{"compound": "Fe13Si3", "space_group": "Pm-3m", "system": "(110) surface", "method": "RPBE", "adsorption energy of H by RPBE [eV]": -0.72, "adsorption energy of S by RPBE [eV]": -2.31, "adsorption energy of H less that of S by RPBE [eV]": 1.58}